Calculated properties

Mg-Sc-Au-Al compound Mg2ScAu4Al [No. 166], neutral Sc(Mg), pure-element reservoirs, 32-atom supercell | r²SCAN+SOC (remark: doubtful: it includes the strain energy of another functional's geometry) | defect formation energy -0.66 eV
Cd4Hg2Se3Te3 [No. 156], Ag(Hg) (next to 1 Se and 3 Te), substituted fraction x = 1/6 | r²SCAN (remark: doubtful: the moment doesn't fit the electron count, so bands are partly filled on this k-mesh) | net spin moment of the cell 0.556 μB | largest spin moment on one atom 0.074 μB